crystal  space group  system  method  remark  defect formation enthalpy ΔH_f [eV]
tetragonal CdZnS₂  P-4m2, No. 115  neutral S vacancy (V_S), 32-atom supercell, elemental reference states  PET-OMat-S (machine-learned potential)  -  2.60
tetragonal hafnium zirconate  P-4m2, No. 115  neutral Zr vacancy (V_Zr), 24-atom supercell, elemental reference states  PBE  doubtful: it includes the strain energy of another functional's geometry  15.82